According to PBEsol+D3, the point defect Te$_\text{I}$[0] in BiTeO$_{3}$I in P2$_{1}$/c (24-atom host supercell) has a net spin moment of the cell of 1 μB and a largest spin moment on one atom of 0.352 μB.

At the DFT-PBEsol level, the point defect V$_\text{K}$[0] in CsKNa$_{2}$Te$_{2}$ in P4mm (24-atom host supercell) (remark: doubtful: the moment doesn't fit the electron count, so bands are partly filled on this k-mesh) shows a net spin moment of the cell of 0.595 μB and a largest spin moment on one atom of 0.077 μB.

According to DFT-r2SCAN, the point defect N$_\text{O}$ (site 5 of 5) in U$_{3}$H$_{2}$O$_{10}$ in P-1 (1 of 20 replaced) has a net spin moment of the cell of 1 μB and a largest spin moment on one atom of 0.594 μB.

According to BEEF-vdW, the point defect Cd$_\text{Na}$ (6-fold site) in Na$_{5}$LaW$_{4}$O$_{16}$ in I4$_{1}$/a (1 of 10 replaced) has a net spin moment of the cell of 0.998 μB and a largest spin moment on one atom of 0.300 μB.

At the DFT-r2SCAN level, the point defect Ag$_\text{Ga}$ in rhombohedral perovskite LaGaO$_{3}$ (1 of 8 replaced) shows a net spin moment of the cell of 2 μB and a largest spin moment on one atom of 0.783 μB.

At the BEEF-vdW level, the point defect Bi$_\text{Se}$ (next to 3 Cu and 1 Mn) in Cu$_{6}$MnWSe$_{8}$ in P-4m2 (1 of 16 replaced) shows a net spin moment of the cell of 5.001 μB and a largest spin moment on one atom of 3.137 μB.

According to HLE16, the point defect Cr$_\text{Si}$ in Mg$_{2}$SiO$_{4}$ in P-3m1 (1 of 6 replaced) has a net spin moment of the cell of 2.001 μB and a largest spin moment on one atom of 2.327 μB.

According to r²SCAN+rVV10, the point defect Al$_\text{Mn}$ in alpha-PbO2-type MnF$_{2}$ (1 of 8 replaced) (remark: doubtful: the moment doesn't fit the electron count, so bands are partly filled on this k-mesh) has a net spin moment of the cell of 4.999 μB and a largest spin moment on one atom of 4.385 μB.

At the r²SCAN+rVV10 level, the point defect V$_\text{Ga}$[0] (site 5 of 8) in Ga$_{4}$P$_{3}$As in R3m (48-atom host supercell) (remark: doubtful) shows a net spin moment of the cell of 0.976 μB.

According to DFT-PBEsol, the point defect Au$_\text{i}$[0] in RbAuCl$_{4}$ in C2/c (36-atom host supercell) has a net spin moment of the cell of 1 μB and a largest spin moment on one atom of 0.187 μB.

According to DFT-PBEsol, the point defect Bi$_\text{Zr}$ in orthorhombic perovskite SrZrO$_{3}$ in Pnma (1 of 8 replaced) (remark: doubtful) has a net spin moment of the cell of 0.109 μB and a largest spin moment on one atom of 0.017 μB.

According to SCAN+rVV10, the point defect V$_\text{Br}$[0] in PH$_{4}$Br in P4/nmm (48-atom host supercell) has a net spin moment of the cell of 1 μB and a largest spin moment on one atom of 0.027 μB.

According to DD-RSH-CAM, a neutral Fr vacancy in FrPbCO3F in P-6m2 (28-atom cell) (remark: doubtful) has a net spin moment of the cell of 0.250 μB and a largest spin moment on one atom of 0.043 μB.

According to DFT-r2SCAN, a neutral V vacancy in KVCl6 in F-43m (32-atom cell) has a net spin moment of the cell of 1 μB and a largest spin moment on one atom of 0.553 μB.

According to WC, the point defect Y$_\text{Mg}$ in wolframite-type MgWO$_{4}$ (1 of 4 replaced) has a net spin moment of the cell of 1 μB and a largest spin moment on one atom of 0.468 μB.

At the DFT (LDA) level, In7FeSe8 in P3m1 (close pair) shows a net spin moment of the cell of 8 μB and a largest spin moment on one atom of 3.134 μB.

At the SOGGA level, the point defect As$_\text{Sn}$ in Ca$_{4}$ZnSn$_{2}$ in R-3m (1 of 8 replaced) (remark: doubtful) shows a net spin moment of the cell of 0.247 μB and a largest spin moment on one atom of 0.005 μB.

At the r²SCAN+rVV10 level, the point defect Cr$_\text{Mn}$ in Mn$_{3}$Al$_{9}$Si in P6$_{3}$/mmc (1 of 6 replaced) (remark: doubtful: the moment doesn't fit the electron count, so bands are partly filled on this k-mesh) shows a net spin moment of the cell of 9.589 μB and a largest spin moment on one atom of 2.013 μB.

At the DFT-HSE06 level, the point defect V$_\text{P}$[0] (site 5 of 6) in In$_{5}$Ga$_{3}$P$_{6}$As$_{2}$ in Pm (32-atom host supercell) (remark: doubtful: the run may have ended in a false, metastable or unconverged electronic or spin state) shows a net spin moment of the cell of 0.000 μB and a largest spin moment on one atom of 0.000 μB.

At the mBJ level, the point defect Cr$_\text{Mg}$ in B3 MgSe (6.25% Cr doping) shows a net spin moment of the cell of 4 μB and a largest spin moment on one atom of 3.664 μB.

At the DFT-PBEsol level, the point defect Ru$_\text{V}$ in Mg$_{3}$V$_{2}$O$_{8}$ in Cmce (1 of 4 replaced) shows a net spin moment of the cell of 1 μB and a largest spin moment on one atom of 0.465 μB.

At the PBEsol+SOC level, the point defect Ti$_\text{Y}$ in BaYF$_{5}$ in P4/mmm (1 of 4 replaced) shows a net spin moment of the cell of 1 μB, a largest spin moment on one atom of 0.912 μB and a largest orbital moment on one atom, in size of 0.012 μB.

According to DFT-HSE06, Co substituting for Fe in Fe2PtNiN in P4/mmm (1 in 12) has a net spin moment of the cell of 38.72 μB and a largest spin moment on one atom of 3.281 μB.

According to WC, the point defect H$_\text{i}$[0] in HgZn$_{4}$S$_{5}$ in I-4 (30-atom host supercell) has a net spin moment of the cell of 0.926 μB and a largest spin moment on one atom of 0.244 μB.

According to vdW-DF-C09, the point defect V$_\text{Ge}$[0] in orthorhombic Cu$_{2}$MnGeSe$_{4}$ (32-atom host supercell) has a net spin moment of the cell of 16 μB and a largest spin moment on one atom of 4.305 μB.

According to DFT (LDA), Ni substituting for Ag in LaAgCdP2 in P3m1 (1 in 9) (remark: doubtful: the k-mesh, or the interpolation on it, may be too coarse) has a net spin moment of the cell of 0.452 μB and a largest spin moment on one atom of 0.218 μB.

According to mBJ, the point defect Cd$_\text{Al}$ (site 1 of 2) in ScInAl$_{2}$N$_{4}$ in Pmm2 (1 of 8 replaced) has a net spin moment of the cell of 0.926 μB and a largest spin moment on one atom of 0.163 μB.

At the DFT-PBEsol level, the point defect Sb$_\text{In}$[0] (site 7 of 8) in In$_{4}$P$_{2}$AsSb in Pm (32-atom host supercell) (remark: doubtful) shows a net spin moment of the cell of 0.200 μB and a largest spin moment on one atom of 0.028 μB.

At the Hartree-Fock level, the point defect Bi$_\text{Cu}$ in melilite-type Sr$_{2}$CuSi$_{2}$O$_{7}$ (1 of 4 replaced) shows a net spin moment of the cell of 2 μB and a largest spin moment on one atom of 0.939 μB.

At the DFT-PBEsol level, the point defect W$_\text{Fe}$ (8-fold site) in Fe$_{3}$Al$_{2}$Si$_{3}$ in P-1 (1 of 12 replaced) (remark: doubtful: the moment doesn't fit the electron count, so bands are partly filled on this k-mesh) shows a net spin moment of the cell of 0.908 μB and a largest spin moment on one atom of 0.252 μB.

At the DFT-r2SCAN level, the point defect Ni$_\text{V}$ in VN in I4$_{1}$md (1 of 18 replaced) shows a net spin moment of the cell of 0.953 μB and a largest spin moment on one atom of 0.176 μB.

According to rVV10, the point defect B$_\text{i}$[0] in r-BN (50-atom host supercell) has a net spin moment of the cell of 1 μB and a largest spin moment on one atom of 0.153 μB.